the (001) orthorhombic Mo2Si6Ti surface in C222, orthorhombic (19.5 Å film) was studied in r2SCAN meta-GGA, where its work function equals 4.29 eV.